At the r2SCAN meta-GGA level, interstitial copper diffusion in rhombohedral lanthanum aluminium oxide (path: the lowest for long-range travel, charge +2) (remark: rough, as the host's stress is far from linear; the supercell may bias an open shell's anisotropy; depends on the cell's size; a doubtful electronic state; it may have changed its form; not checked against measurements) shows an Em under [100] uniaxial stress at +1% strain (most favourable orientation) of 1.902 eV.